DFT results

We ran PBE0-D3(BJ)/SMD//B3LYP-D4 with no outer waters on the aqueous conversion of [Cu(C6H5O7)(H2O)]²⁻ (roughly tetrahedral, singlet, ligand bound by 1 alcohol OH and 2 carboxyl O, protonated at coordinated alcohol O) to [Cu(C6H5O7)(H2O)]²⁻ (T-shaped, singlet, ligand bound by 1 alcohol OH and 1 carboxyl O, protonated at coordinated alcohol O) (ligand, in any protonation state: citrate) (remark: not checked against measurements) and found that its Gibbs energy change under standard-state conditions at 25 °C is 5.8 kJ/mol.
When the aqueous conversion of [Cd(C5H7O2)(H2O)5]⁺ (pentagonal bipyramidal, singlet, ligand bound by 2 carbonyl O) to [Cd(C5H7O2)(H2O)4]⁺ (octahedral, singlet, ligand bound by 2 carbonyl O) (balanced by liquid water; ligand, in any protonation state: acetylacetonate) is calculated with PBE0-D3(BJ)/SMD//B3LYP-D4 with no outer waters (remark: not checked against measurements), the Gibbs energy change under standard-state conditions at 25 °C is -23.8 kJ/mol.
We ran ωB97M-V/SMD//B3LYP-D4 with no outer waters on the aqueous conversion of [Ge(C6H6O7)(OH)2(H2O)] (trigonal bipyramidal, singlet, ligand bound by 1 alcohol O and 1 carboxyl O, protonated at carboxyl O ×2) to [Ge(C6H6O7)(OH)2] (tetrahedral, singlet, ligand bound by 1 alcohol O and 1 carboxyl O, protonated at carboxyl O ×2) (balanced by liquid water; ligand, in any protonation state: citrate) (remark: not checked against measurements) and found that its Gibbs energy change under standard-state conditions at 25 °C is -1.7 kJ/mol.
When the aqueous conversion of [Cu(NH3)4(H2O)2]²⁺ (octahedral, doublet) to [Cu(NH3)4]²⁺ (square planar, doublet) (balancing H2O in the liquid state) is calculated with ωB97M-V/SMD//B3LYP-D4 with no outer waters (remark: not checked against measurements), the Gibbs energy change under standard-state conditions at 25 °C is 2.1 kJ/mol.
We ran r²SCAN-D4/SMD//B3LYP-D4 with no outer waters on the aqueous conversion of [Ru(C4H13N3)(H2O)3]³⁺ (octahedral, doublet, ligand bound by 3 amine N) to [Ru(C4H14N3)(OH)(H2O)3]³⁺ (octahedral, doublet, ligand bound by 2 amine N, protonated at amine N) (balanced by liquid water; ligand, in any protonation state: diethylenetriamine) (remark: not checked against measurements) and found that its Gibbs energy change under standard-state conditions at 25 °C is 4.1 kJ/mol.
We ran r²SCAN-D4/SMD//B3LYP-D4 with no outer waters on aqueous [SnCl2(OH)2(H2O)2] (oct, singlet) → [SnCl2(OH)2(H2O)] (TBP, singlet) conversion (balancing H2O in the liquid state) (remark: not checked against measurements) and found that its Gibbs energy change under standard-state conditions at 25 °C is 11.4 kJ/mol.
We ran ωB97M-V/SMD//B3LYP-D4 with no outer waters on the aqueous conversion of [Cu(C2H3N3)2(H2O)3]²⁺ (square pyramidal, doublet, ligand bound by 2 ring N, protonated at ring N ×2) to [Cu(C2H3N3)2(H2O)4]²⁺ (octahedral, doublet, ligand bound by 2 ring N, protonated at ring N ×2) (balanced by liquid water; ligand, in any protonation state: 1,2,4-triazole) (remark: not checked against measurements) and found that its Gibbs energy change under standard-state conditions at 25 °C is 7.9 kJ/mol.
We ran LC-ωPBE-D3(BJ)/SMD//B3LYP-D4 with no outer waters on the reaction [MoO2F2(H2O)2] (distorted octahedral, S = 0) → [MoO2F2(H2O)] (trigonal bipyramidal, S = 0) in water (balancing H2O in the liquid state) (remark: not checked against measurements) and found that its Gibbs energy change under standard-state conditions at 25 °C is 11.3 kJ/mol.
When the aqueous conversion of [MoO2(C4H3O6)(OH)(H2O)]²⁻ (distorted octahedral, singlet, ligand bound by 1 alcohol O and 1 carboxyl O, protonated at alcohol O) to [MoO2(C4H3O6)(OH)]²⁻ (octahedral, singlet, ligand bound by 1 alcohol O, 1 alcohol OH and 1 carboxyl O, protonated at coordinated alcohol O) (balanced by liquid water; ligand, in any protonation state: L-tartrate) is calculated with r²SCAN-D4/SMD//B3LYP-D4 with no outer waters (remark: not checked against measurements), the Gibbs energy change under standard-state conditions at 25 °C is 4.9 kJ/mol.
When the aqueous conversion of [MoF4(H2O)2] (octahedral, triplet) to [MoF4(H2O)3] (capped octahedral, triplet) (balancing H2O in the liquid state) is calculated with PBE0-D3(BJ)/SMD//B3LYP-D4 with no outer waters (remark: not checked against measurements; a structure keeps a stray imaginary mode), the Gibbs energy change under standard-state conditions at 25 °C is 25.8 kJ/mol.
We ran ωB97M-V/SMD//B3LYP-D4 with no outer waters on the aqueous conversion of [MnF3(H2O)3] (octahedral, quintet) to [MnF3(H2O)2] (square pyramidal, quintet) (balancing H2O in the liquid state) (remark: not checked against measurements) and found that its Gibbs energy change under standard-state conditions at 25 °C is 11.4 kJ/mol.
We ran r²SCAN-D4/SMD//B3LYP-D4 with no outer waters on the aqueous conversion of [WO(C6H4O2)(C6H5O2)(OH)] (distorted octahedral, singlet, ligand bound by 3 phenolic O and 1 phenolic OH, protonated at coordinated phenolic O) to [WO(C6H4O2)(C6H5O2)(OH)(H2O)] (octahedral, singlet, ligand bound by 3 phenolic O, protonated at phenolic O) (balanced by liquid water; ligand, in any protonation state: catecholate) (remark: not checked against measurements) and found that its Gibbs energy change under standard-state conditions at 25 °C is 9.7 kJ/mol.
When the aqueous conversion of [Cu(C2O4)(OH)(H2O)2]⁻ (square pyramidal, doublet, ligand bound by 2 carboxyl O) to [Cu(C2O4)(OH)(H2O)]⁻ (square planar, doublet, ligand bound by 2 carboxyl O) (balanced by liquid water; ligand, in any protonation state: oxalate) is calculated with LC-ωPBE-D3(BJ)/SMD//B3LYP-D4 with no outer waters (remark: not checked against measurements), the Gibbs energy change under standard-state conditions at 25 °C is -10.8 kJ/mol.
When the aqueous conversion of [Hf(C2H5O2)(OH)3(H2O)] (octahedral, singlet, ligand bound by 1 alcohol O and 1 alcohol OH, protonated at coordinated alcohol O) to [Hf(C2H5O2)(OH)3(H2O)2] (octahedral, singlet, ligand bound by 1 alcohol O, protonated at alcohol O) (balanced by liquid water; ligand, in any protonation state: ethylene glycol) is calculated with ωB97M-V/SMD//B3LYP-D4 with 12 explicit outer waters and a learned potential's vibrations (remark: not checked against measurements; unsure by about 10 kJ/mol), the Gibbs energy change under standard-state conditions at 25 °C is 9.0 kJ/mol.
We ran PBE0-D3(BJ)/SMD//B3LYP-D4 with no outer waters on the aqueous conversion of [Co(C3H4N2)(H2O)5]²⁺ (octahedral, quartet, ligand bound by 1 ring N, protonated at ring N) to [Co(C3H4N2)(H2O)4]²⁺ (trigonal bipyramidal, quartet, ligand bound by 1 ring N, protonated at ring N) (balanced by liquid water; ligand, in any protonation state: pyrazole) (remark: not checked against measurements) and found that its Gibbs energy change under standard-state conditions at 25 °C is 22.0 kJ/mol.
When the aqueous conversion of [Hf(NH3)(OH)2(H2O)5]²⁺ (dodecahedral, singlet) to [Hf(NH3)(OH)2(H2O)3]²⁺ (octahedral, singlet) (balancing H2O in the liquid state) is calculated with ωB97M-V/SMD//B3LYP-D4 with no outer waters (remark: not checked against measurements), the Gibbs energy change under standard-state conditions at 25 °C is -8.8 kJ/mol.
When the aqueous conversion of [Zn(C7H5O2)(H2O)5]⁺ (octahedral, singlet, ligand bound by 1 carboxyl O) to [Zn(C7H5O2)(H2O)4]⁺ (octahedral, singlet, ligand bound by 2 carboxyl O) (balanced by liquid water; ligand, in any protonation state: benzoate) is calculated with PBE0-D3(BJ)/SMD//B3LYP-D4 with no outer waters (remark: not checked against measurements), the Gibbs energy change under standard-state conditions at 25 °C is 0.2 kJ/mol.
We ran LC-ωPBE-D3(BJ)/SMD//B3LYP-D4 with no outer waters on the aqueous conversion of [WO2F(OH)2(H2O)]⁻ (distorted octahedral, singlet) to [WO2F(OH)2]⁻ (square pyramidal, singlet) (balancing H2O in the liquid state) (remark: not checked against measurements) and found that its Gibbs energy change under standard-state conditions at 25 °C is -6.7 kJ/mol.
When the aqueous conversion of [Bi(C2O4)(H2O)6]⁺ (dodecahedral, singlet, ligand bound by 2 carboxyl O) to [Bi(C2O4)(H2O)5]⁺ (capped trigonal prismatic, singlet, ligand bound by 2 carboxyl O) (balanced by liquid water; ligand, in any protonation state: oxalate) is calculated with ωB97M-V/SMD//B3LYP-D4 with 12 explicit outer waters and a learned potential's vibrations (remark: not checked against measurements; unsure by about 10 kJ/mol), the Gibbs energy change under standard-state conditions at 25 °C is 10.0 kJ/mol.
When the aqueous conversion of [Ti(C3H3O4)2(OH)2(H2O)] (distorted octahedral, singlet, ligand bound by 3 carboxyl O, protonated at carboxyl O ×2) to [Ti(C3H2O4)(C3H3O4)(OH)(H2O)] (octahedral, singlet, ligand bound by 4 carboxyl O, protonated at carboxyl O) (balanced by liquid water; ligand, in any protonation state: malonate) is calculated with r²SCAN-D4/SMD//B3LYP-D4 with no outer waters (remark: not checked against measurements), the Gibbs energy change under standard-state conditions at 25 °C is 0.8 kJ/mol.
When the aqueous conversion of [Ga(NH3)(OH)(H2O)4]²⁺ (octahedral, singlet) to [Ga(NH3)(OH)(H2O)3]²⁺ (trigonal bipyramidal, singlet) (balancing H2O in the liquid state) is calculated with LC-ωPBE-D3(BJ)/SMD//B3LYP-D4 with no outer waters (remark: not checked against measurements), the Gibbs energy change under standard-state conditions at 25 °C is 7.7 kJ/mol.
When the aqueous conversion of [Zn(C2H3N)(H2O)5]²⁺ (octahedral, singlet, ligand bound by 1 N) to [Zn(C2H3N)(H2O)4]²⁺ (trigonal bipyramidal, singlet, ligand bound by 1 N) (balanced by liquid water; ligand, in any protonation state: acetonitrile) is calculated with PBE0-D3(BJ)/SMD//B3LYP-D4 with no outer waters (remark: not checked against measurements), the Gibbs energy change under standard-state conditions at 25 °C is 11.0 kJ/mol.
When the aqueous conversion of [Ni(CHO2)(H2O)5]⁺ (octahedral, triplet, ligand bound by 1 carboxyl O) to [Ni(CHO2)(H2O)4]⁺ (octahedral, triplet, ligand bound by 2 carboxyl O) (balanced by liquid water; ligand, in any protonation state: formate) is calculated with LC-ωPBE-D3(BJ)/SMD//B3LYP-D4 with no outer waters (remark: not checked against measurements), the Gibbs energy change under standard-state conditions at 25 °C is 7.5 kJ/mol.
When the aqueous conversion of [TeF(OH)3(H2O)] (distorted square pyramidal, singlet) to [TeF(OH)3(H2O)2] (octahedral, singlet) (balancing H2O in the liquid state) is calculated with LC-ωPBE-D3(BJ)/SMD//B3LYP-D4 with no outer waters (remark: not checked against measurements), the Gibbs energy change under standard-state conditions at 25 °C is 17.3 kJ/mol.
We ran LC-ωPBE-D3(BJ)/SMD//B3LYP-D4 with no outer waters on the aqueous conversion of [RuF3(H2O)3]⁺ (octahedral, triplet) to [RuF3(H2O)4]⁺ (capped octahedral, singlet) (balancing H2O in the liquid state) (remark: not checked against measurements) and found that its Gibbs energy change under standard-state conditions at 25 °C is 114.9 kJ/mol.
We ran PBE0-D3(BJ)/SMD//B3LYP-D4 with no outer waters on the reaction [InCl3(H2O)3] (distorted octahedral, S = 0) → [InCl3(H2O)2] (trigonal bipyramidal, S = 0) in water (balancing H2O in the liquid state) (remark: not checked against measurements) and found that its Gibbs energy change under standard-state conditions at 25 °C is -2.4 kJ/mol.
When the aqueous conversion of [Au(HSO4)(OH)(H2O)2]⁺ (square planar, singlet, ligand bound by 1 sulfuryl O, protonated at sulfuryl O) to [Au(SO4)(H2O)2]⁺ (square planar, singlet, ligand bound by 2 sulfuryl O) (balanced by liquid water; ligand, in any protonation state: sulfate) is calculated with PBE0-D3(BJ)/SMD//B3LYP-D4 with no outer waters (remark: not checked against measurements), the Gibbs energy change under standard-state conditions at 25 °C is 9.6 kJ/mol.
We ran LC-ωPBE-D3(BJ)/SMD//B3LYP-D4 with no outer waters on the aqueous conversion of [Ni(H2O)6]³⁺ (octahedral, doublet) to [Ni(H2O)6]³⁺ (octahedral, quartet) (remark: not checked against measurements) and found that its Gibbs energy change under standard-state conditions at 25 °C is 42.4 kJ/mol.
We ran PBE0-D3(BJ)/SMD//B3LYP-D4 with no outer waters on the aqueous conversion of [Sn(C6H4O2)(OH)2(H2O)2] (octahedral, singlet, ligand bound by 2 phenolic O) to [Sn(C6H4O2)(OH)2(H2O)] (trigonal bipyramidal, singlet, ligand bound by 2 phenolic O) (balanced by liquid water; ligand, in any protonation state: catecholate) (remark: not checked against measurements) and found that its Gibbs energy change under standard-state conditions at 25 °C is 13.5 kJ/mol.
We ran r²SCAN-D4/SMD//B3LYP-D4 with no outer waters on the aqueous conversion of [Zn(C6H4O2)(H2O)4] (octahedral, singlet, ligand bound by 2 phenolic O) to [Zn(C6H4O2)(H2O)3] (trigonal bipyramidal, singlet, ligand bound by 2 phenolic O) (balanced by liquid water; ligand, in any protonation state: catecholate) (remark: not checked against measurements) and found that its Gibbs energy change under standard-state conditions at 25 °C is -2.6 kJ/mol.
We ran r²SCAN-D4/SMD//B3LYP-D4 with no outer waters on the aqueous conversion of [Co(HPO4)(H2O)5] (octahedral, quartet, ligand bound by 1 phosphoryl O, protonated at phosphoryl O) to [Co(HPO4)(H2O)4] (octahedral, quartet, ligand bound by 2 phosphoryl O, protonated at phosphoryl O) (balanced by liquid water; ligand, in any protonation state: phosphate) (remark: not checked against measurements; a structure keeps a stray imaginary mode) and found that its Gibbs energy change under standard-state conditions at 25 °C is 13.8 kJ/mol.
We ran LC-ωPBE-D3(BJ)/SMD//B3LYP-D4 with no outer waters on the aqueous conversion of [Zr(NCS)(OH)3(H2O)2] (distorted octahedral, singlet, ligand bound by 1 N) to [Zr(NCS)(OH)3(H2O)3] (capped octahedral, singlet, ligand bound by 1 N) (balanced by liquid water; ligand, in any protonation state: thiocyanate) (remark: not checked against measurements) and found that its Gibbs energy change under standard-state conditions at 25 °C is 36.3 kJ/mol.